PET-OMat-S (machine-learned potential) run on Au₂CuNiSn₂ (#71), at 16 GPa (remark: without LO-TO splitting) finished: highest phonon wavenumber at q = 0 (without LO–TO splitting) = 231 cm⁻¹
PBEsol run on CuGe₂Ta (#129) (remark: without LO-TO splitting) finished: highest phonon wavenumber at q = 0 (without LO–TO splitting) = 244 cm⁻¹
r²SCAN run on Hf₃PtRu₂ (#123), on the lattice of Hf3Ru2Ni (remark: without LO-TO splitting) finished: highest phonon wavenumber at q = 0 (without LO–TO splitting) = 213 cm⁻¹
PET-OMAD-S (machine-learned potential) run on TaNb2Cu6In3 (Cmmm) (remark: without LO-TO splitting) finished: highest phonon wavenumber at q = 0 (without LO–TO splitting) = 209 cm⁻¹